Computed values

At the rev-vdW-DF2//r²SCAN+rVV10 level, the reaction O-H* + ZrCp(NMe2)3 → O-Zr(C5H5)(NMe2)2* + HNMe2 (first ligand exchange) on Si(100)-(2×1), with one OH and one H on each dimer, and every OH on the same side of the row (1.18 nm² cell) (remark: not checked against measurements) shows an adsorption energy prior to reaction (negative values indicate binding) of -1.06 eV, an E(separated products) − E(separated reactants) of -1.47 eV, a reaction energy at the best site found, after byproduct desorption and relative to the separated reactants of -1.72 eV, a reaction energy ΔEr before product desorption, referenced to the separated reactants of -1.69 eV and an energy change on desorption of the product molecule (adsorbed → gas) of 0.23 eV.

According to LAK ΔSCF on r²SCAN geometries, an In atom (neighbours O at 2.12, 2.14, 2.15, 2.19, 2.29 and 2.45 Å; nearest metal Ga at 3.16 Å; 2.88 Å from the defect) at interstitial H (charge +1; as a hydroxyl; nearest metals Ga at 2.5 Å, Zn at 2.6 Å, Zn at 2.8 Å, In at 2.9 Å and In at 2.9 Å) in amorphous mixed oxide of indium, gallium and zinc in the atomic proportions 2:3:1 (remark: not checked against measurements; a learned potential made the glass; without the cell's charged background, about 0.2 eV higher per unit of positive charge) has a ΔBE(In 3d) relative to the In mean in the defect-free film of 0.31 eV.

According to r2SCAN, a sulfur atom occupying an oxygen lattice site next to a strontium atom occupying a hafnium lattice site in monoclinic hafnium dioxide (O site (3 × Hf, 2.04–2.14 Å), q = 0) has a Bader effective charge of an individual O atom at a distance of 2.4 Å from the defect center of -1.35 e, a Bader effective charge of an individual O atom at a distance of 2.5 Å from the defect center of -1.28 e, a Bader effective charge of an individual O atom at a distance of 2.7 Å from the defect center of -1.30 e, a Bader effective charge of an individual Hf atom at a distance of 2.7 Å from the defect center of 2.60 e, a Bader effective charge of an individual O atom at a distance of 2.8 Å from the defect center of -1.35 e and a Bader effective charge of an individual O atom at a distance of 2.9 Å from the defect center of -1.22 e.

At the HISS level, a carbon atom occupying an oxygen lattice site in A-lanthanum(III) oxide (overall spin moment 1 μB when the defect charge is -1, 0 μB when it is -2) (remark: the host also self-traps holes; such values missed their lab check) shows an emission FWHM at 0 K for hole capture in charge state -2 of 0.42 eV.

According to HISS, a platinum atom occupying an aluminum lattice site in wurtzite aluminum nitride [#186] (overall spin moment 2 μB when the defect charge is -1, 1 μB when it is -2) has a mass-weighted displacement ΔQ between charge states -1 and -2 of 5.59 amu^½ Å and a ΔR_max between charge states -1 and -2 of 0.38 Å.

At the r2SCAN level, solute Ga atoms in dinickel silicide [#62] (element-rich limits at μi = μi(pure element) or where a vacancy formation energy reaches zero, other compounds neglected) (remark: not checked against measurements; this route is in doubt) shows an equilibrium activation energy for diffusion by the interstitial mechanism, relative to its most stable site (Ni-rich limit) of 6.02 eV and an equilibrium activation energy for diffusion by the interstitial mechanism, relative to its most stable site (Si-rich limit) of 4.44 eV.

At the r²SCAN on HSE06 geometries level, a germanium atom occupying a zirconium lattice site next to the oxygen self-interstitial in monoclinic zirconium oxide [#14] (charge +1, spin 1/2, about C1 symmetry, nucleus: Zr with 8 O at 2.07 to 2.83 Å, 2.21 Å from the atom with the most spin) (remark: the isotropic part is numerically unsure by about 3 MHz; the isotropic part lacks core polarization; in a test radical the isotropic part was over 25% off the all-electron value) shows a ⁹¹Zr isotropic hyperfine coupling constant of -0.28 MHz.

According to optB88-vdW//rev-vdW-DF2, the reaction Pt(CH3)3(Cp)* → Pt(CH2)(CH3)2(Cp)* + H* on Si-terminated PtSi(011) (axes b < a < c) precovered with 17.7 Pt per nm² (periodic surface cell of 1.58 square nanometres) (remark: the same calculation in rev-vdW-DF2 missed its lab check on clean surfaces' barriers; the barrier may be far too high, as the path may not begin at the reactant's lowest pose; it binds differently on the clean surface) has a TS energy shift, covered minus clean surface, gas-referenced of -1.54 eV.

At the RPBE on r²SCAN geometries level, an iron interstitial defect in niobium disilicide [#180] (remark: not checked against measurements) shows a dissolution energy of Fe, referenced to bulk Fe of 1.47 eV.

According to B2GP-PLYP-D3(BJ)//ωB97X-D3(BJ), the gas-phase dissociation BMe3(OMe2) → BMe2(OMe2) + CH3 (remark: not checked against measurements) has a bond dissociation energy (BDE) at 0 K of 4.13 eV.

According to HISS, an N dangling bond (backed by two Si and one Ga) near the interface of Si3N4 on the polar faces of GaN (1.3 Å into the amorphous Si3N4 from interface 1, the Ga face, (0001), of GaN against Si3N4) (remark: one site in one model; shallow levels aren't counted; the carrier is trapped on other atoms nearby) has a lowest-energy charge state with the Fermi level at the GaN valence band edge of 1 e and a lowest-energy charge state with the Fermi level at the GaN CBM of -1 e.

At the r2SCAN level, a Zn atom (with a share of the trapped electrons; neighbours O at 1.97, 2.06 and 2.17 Å; nearest metal Zn at 2.51 Å; 3.75 Å from the defect) at interstitial H (charge -1; as a hydroxyl; nearest metals Zn at 2.3 Å, Zn at 2.3 Å, Zn at 2.6 Å, Zn at 2.7 Å and In at 2.8 Å) in amorphous mixed oxide of indium, gallium and zinc in the atomic proportions 1:3:6 (remark: not checked against measurements; a learned potential made the glass; metals trap two of the electrons, and in HSE06 such forms are almost never as stable as charge +1; without the cell's charged background, about 0.2 eV higher per unit of positive charge; with the core hole its sign may differ) shows an initial-state Zn 1s core-level binding energy shift relative to the Zn average in the defect-free film of 1.07 eV and an initial-state Zn 1s core-level binding energy shift relative to the same atom in the defect-free structure of 0.91 eV.

According to r²SCAN+rVV10 on rev-vdW-DF2 geometries, an ordered monolayer of the carboxylic acid C12H25NO2 (R-COOH → RCOO* + ½ H2, R = 11-aminoundecyl) on bare Ag(111) substrate (remark: this kind of calculation missed its lab check) has an optimal packing density among 3.97, 4.63 and 5.56 (lowest energy per molecule) of 5.56 molecules/nm².

At the r2SCAN level, interstitial La in amorphous Al3O3N (charge state +1, ground-state site in each structural model, averaged over models) (remark: a learned potential made the glass) shows a q_Bader(La) of 1.90 e and a net spin moment of 0.0 μ_B.

At the B3LYP-D4/C-PCM level, the fourth transition state in the aqueous cleavage of the Si-N bond of Si(NH2)(OH)2-NH2 (a cluster model of silicon nitride) by HF with HCl (3 further explicit waters, etchant at 1 mol/L, its parts already together, associative path; at this point: Si-N breaks) shows a Si–N distance to the leaving group of 3.084 Å and an abs(ν_imag) of 97 cm-1.

According to r2SCAN, an unsupported 0.64-nm-thick nanosheet with (110) faces, made of purple gold [#225] (3-atomic-layer-thick film) (remark: not checked against measurements) has a formation energy per atom relative to the parent bulk crystal at 0 K of 0.472 eV/atom and an excess energy per unit nominal surface area at 0 K of 1.34 J m-2.